First-principles data

r2SCAN on HSE06 geometries run on α-quartz O2Si, Cu–Mg defect pair (Cu_{i}–Mg_{Si}), charge +2, spin 3/2, about C1 symmetry, nucleus: O with 1 Si at 1.62 Å, 1 Mg at 1.91 Å and 1 Cu at 1.92 Å, 3.24 Å from the atom with the most spin (remark: in a test radical the isotropic part was over 25% off the all-electron value) finished: a_iso(¹⁷O) = -18.3 MHz, A_dip(¹⁷O) (A∥ = A_iso + 2A_dip) = -6.37 MHz
DFT-HSE06 run on rutile (O2Ti), vanadium-on-Ti substitution, charge 0, spin 1/2, about C2v symmetry, nucleus: O with 1 V at 1.73 Å and 2 Ti at 2.11 to 2.12 Å, 1.73 Å from the atom with the most spin (remark: its structure isn't quite that of the measured centre) finished: a_iso(¹⁷O) = 9.77 MHz, A_dip(¹⁷O) (A∥ = A_iso + 2A_dip) = 2.83 MHz, ¹⁷O quadrupolar coupling constant CQ = 1.23 MHz, quadrupole asymmetry parameter = 0.69, net unpaired spin inside the atomic Voronoi polyhedron = -0.054 electrons, s-orbital spin population in the atom's PAW sphere = -0.002 electrons
DD-PBE0 on HSE06 geometries run on alpha-Al2O3 in R-3c, Cl on O's site next to Ga on Al's site, charge 0, spin 1/2, about C1 symmetry, nucleus: O with 3 Al at 1.81 to 1.90 Å and 1 Ga at 2.03 Å, 2.03 Å from the atom with the most spin (remark: this charge is never the stable one) finished: a_iso(¹⁷O) = -156 MHz, A_dip(¹⁷O) (A∥ = A_iso + 2A_dip) = -18.5 MHz, net unpaired spin inside the atomic Voronoi polyhedron = 0.117 electrons
DD-PBE0 on HSE06 geometries run on HfO2 in Pca21, F–Al defect pair (F_{O}–Al_{Hf}), charge +1, spin 1/2, on the O site with 3 Hf at a mean 2.10 Å, about C1 symmetry, nucleus: O with 1 Al at 1.89 Å and 2 Hf at 2.30 to 2.55 Å, with the most spin (remark: a lower, rearranged state exists; the electron may be partly the host's own) finished: a_iso(¹⁷O) = -48.4 MHz, A_dip(¹⁷O) (A∥ = A_iso + 2A_dip) = -103 MHz, ¹⁷O quadrupolar coupling constant CQ = -10.4 MHz, net unpaired spin inside the atomic Voronoi polyhedron = 0.661 electrons
DFT-HSE06 run on monoclinic O2Zr, Y–Y defect pair (Y_{Zr}–Y_{Zr}), charge -1, spin 1/2, about C1 symmetry, nucleus: O with 2 Zr at 2.00 to 2.10 Å and 1 Y at 2.18 Å, 2.86 Å from the atom with the most spin (remark: this charge is never the stable one) finished: a_iso(¹⁷O) = -3.77 MHz, A_dip(¹⁷O) (A∥ = A_iso + 2A_dip) = -3.71 MHz, ¹⁷O quadrupolar coupling constant CQ = 1.20 MHz, quadrupole asymmetry parameter = 0.24, net unpaired spin inside the atomic Voronoi polyhedron = 0.020 electrons, s-orbital spin population in the atom's PAW sphere = 0.001 electrons
DFT-HSE06 run on rutile GeO2, Zn-on-Ge substitution (Zn_{Ge}), charge +1, spin 3/2, about C2h symmetry, nucleus: O with 2 Ge at 1.84 to 1.89 Å and 1 Zn at 1.95 Å, 2.53 Å from the atom with the most spin, mean of 2 alike finished: a_iso(¹⁷O) = -11.0 MHz, A_dip(¹⁷O) (A∥ = A_iso + 2A_dip) = -11.0 MHz, ¹⁷O quadrupolar coupling constant CQ = 9.28 MHz, quadrupole asymmetry parameter = 0.10, net unpaired spin inside the atomic Voronoi polyhedron = 0.199 electrons, s-orbital spin population in the atom's PAW sphere = 0.006 electrons
DFT-HSE06 run on zircon-type HfO4Si, Mn-on-Hf substitution (Mn_{Hf}), charge +2, spin 5/2, about Cs symmetry, nucleus: O with 1 Si at 1.64 Å and 1 Hf at 2.15 Å, 2.83 Å from the atom with the most spin, mean of 2 alike finished: a_iso(¹⁷O) = -12.3 MHz, A_dip(¹⁷O) (A∥ = A_iso + 2A_dip) = -20.5 MHz, ¹⁷O quadrupolar coupling constant CQ = -9.97 MHz, quadrupole asymmetry parameter = 0.79, net unpaired spin inside the atomic Voronoi polyhedron = 0.633 electrons, s-orbital spin population in the atom's PAW sphere = 0.012 electrons
PBEsol on HSE06 geometries run on ordered Hf0.5Zr0.5O2 in Pc, Sc-on-Hf substitution (Sc_{Hf}), polar orthorhombic phase, Hf and Zr in alternate (001) planes, charge 0, spin 1/2, about C1 symmetry, nucleus: O with 1 Sc at 2.16 Å, 1 Hf at 2.25 Å and 1 Zr at 2.27 Å, with the most spin (remark: a lower, rearranged state exists) finished: a_iso(¹⁷O) = -21.6 MHz, A_dip(¹⁷O) (A∥ = A_iso + 2A_dip) = -80.8 MHz, ¹⁷O quadrupolar coupling constant CQ = -8.28 MHz, net unpaired spin inside the atomic Voronoi polyhedron = 0.548 electrons
DFT-HSE06 run on β-Ga2O3 in C2/m, Cl–Ca defect pair (Cl_{O}–Ca_{Ga}), charge +1, spin 1/2, on the O site with 3 Ga at a mean 1.91 Å and the Ga site with 6 O at a mean 2.00 Å, about C1 symmetry, nucleus: O with 3 Ga at 1.83 to 1.95 Å, 2.97 Å from the atom with the most spin finished: a_iso(¹⁷O) = -4.94 MHz, A_dip(¹⁷O) (A∥ = A_iso + 2A_dip) = -4.80 MHz, ¹⁷O quadrupolar coupling constant CQ = 4.68 MHz, quadrupole asymmetry parameter = 0.45, net unpaired spin inside the atomic Voronoi polyhedron = 0.025 electrons, s-orbital spin population in the atom's PAW sphere = 0.001 electrons
DD-PBE0 on HSE06 geometries run on rutile SnO2 in P42/mnm, Cr on Sn's site, charge +1, spin 1/2, about D2h symmetry, nucleus: O with 1 Cr at 1.90 Å and 2 Sn at 2.12 to 2.14 Å, 1.9 Å from the atom with the most spin, mean of 4 alike (remark: the ground state is unsure) finished: a_iso(¹⁷O) = 7.12 MHz, A_dip(¹⁷O) (A∥ = A_iso + 2A_dip) = 9.21 MHz, ¹⁷O quadrupolar coupling constant CQ = 3.72 MHz, net unpaired spin inside the atomic Voronoi polyhedron = -0.055 electrons
r2SCAN on HSE06 geometries run on cubic O3Y2 in Ia-3, N–Al defect pair (N_{O}–Al_{Y}), charge 0, spin 1/2, on the Y site with 6 O at a mean 2.28 Å, about C1 symmetry, nucleus: O with 4 Y at 2.22 to 2.31 Å, 4.69 Å from the atom with the most spin (remark: in a test radical the isotropic part was over 25% off the all-electron value) finished: a_iso(¹⁷O) = -4.38 MHz, A_dip(¹⁷O) (A∥ = A_iso + 2A_dip) = -1.60 MHz
DD-PBE0 on HSE06 geometries run on bixbyite In2O3, Hg-on-In substitution (Hg_{In}), charge 0, spin 1/2, on the In site with 6 O at a mean 2.19 Å, about C2 symmetry, nucleus: O with 1 Hg at 2.13 Å and 3 In at 2.19 to 2.23 Å, with the most spin, mean of 2 alike finished: a_iso(¹⁷O) = -43.4 MHz, A_dip(¹⁷O) (A∥ = A_iso + 2A_dip) = -35.3 MHz, ¹⁷O quadrupolar coupling constant CQ = -5.46 MHz, net unpaired spin inside the atomic Voronoi polyhedron = 0.208 electrons